First-principles data

Task: estimate the r²SCAN+rVV10 result for the reaction As-Se + H2O → As-OH + H-Se of one molecule with one As-Se bond in As<sub>2</sub>Se<sub>3</sub> with an amorphous structure (at one 2.4 Å bond picked as typical, with the attacked As bonded to 3 Se, and the leaving Se to 1 Se and 1 As at an angle of 97° to the bond, in the product) (remark: a learned potential made the glass).
Answer: attacked-As Bader charge 0.94 e, Bader charge of the leaving selenium 0.06 e, Bader charge on the O atom of the molecule -1.18 e and partial charge (Bader) on the transferred H -0.02 e